PBEsol+D3(BJ) predicts that lead substituting for gallium (site 1 of 2) in In2GaP3 [P3m1] (1/6 substitution) (remark: doubtful) has a net spin magnetization integrated over the cell of 0.109 μ_B and a maximum spin magnetic moment on a single atom of 0.012 μ_B.
DFT (PBEsol) gives the (11-20) surface of Pb4GeSeTe4 [R3m] (8.8 Å film) an ionization energy of 4.75 eV.
PET-OMat-S+D3(BJ) (machine-learned potential) predicts that a 2D slab of platinum disulfide (PtS2) [P-3m1] (3 monolayers) has an energy of cleavage of 0.64 J m⁻².
HSE06@PBE predicts that the ordered Mg0.5Cd0.5S (11-20) surface [R-3m] (11.4 Å thick film) has a computed electronic band gap of 1.82 eV.
DFT-LDA gives the (11-20) surface of CuPt-ordered In2AsSb [R3m] (4.4 Å film) an avg. NN distance r_NN of 2.613 Å, a vertical distance between the film's topmost and bottommost nuclei of 3.052 Å and a closest atom–atom distance of 2.562 Å.
DFT-LDA gives HfSnGe2O8 [P-1] a cell volume per atom of 10.6 Å3/atom.
DFT (PBE) gives CdZn3O4 [P3m1] a cell volume per atom of 13.4 Å3/atom.
DFT (PBEsol) gives the ferroelectric lithium niobate (11-20) surface (5.1 Å thick film) a surface energy γ of 0.95 J m⁻².
SevenNet-0 (machine-learned potential) gives LuScTaNbO8 [P2] a VRH shear modulus G of 55.76 GPa, an E_VRH of 149.0 GPa, a largest normal-mode wavenumber at the simulation cell's Brillouin-zone center of 778.1 1/cm, an energy of mixing ΔE_mix (reference states: Lu2TaNbO8 and Sc2TaNbO8, both in space group P2) of 3.280 meV/atom, a VRH Poisson's ratio of 0.336 and a longitudinal sound velocity v_l (polycrystalline) of 5.702 km/s.
HSE06@PBE predicts that ordered W0.5Mo0.5S1.25Se0.75 [Cm] has a computed electronic band gap of 1.39 eV.
DFT (PBE) gives nitrogen substituting for silicon (next to 1 C) in Si7C [P-43m] (1/28 substitution) (remark: doubtful: it includes the strain energy of another functional's geometry) a substitution energy of -1.00 eV.
PW91 predicts that a neutral Ge vacancy (site 1 of 6) in SnSiGe2 [Pm] (24-atom cell) has a mean density of states in a window of roughly ±0.4 eV centred on E_F of 0.179 states/eV per atom.
DFT (PBE) gives ordered CuInS1.5Se0.5 [C2] a computed electronic gap between occupied and empty levels of 0.037 eV.
DFT-LDA gives a neutral tin antisite on the tellurium site in PbSnTe2 [R-3m] (28 atoms/cell) (remark: doubtful) a net spin magnetization integrated over the cell of 0.000 μ_B.
DFT (PBEsol) gives the AgGaSSe (010) surface [Cc] (12.3 Å thick film) a surface energy γ of 0.37 J m⁻².
DFT-LDA gives a 2D slab of ordered FePS1.5Se1.5 [Cm] (layer count 1) an E_vac − E_F of 5.20 eV.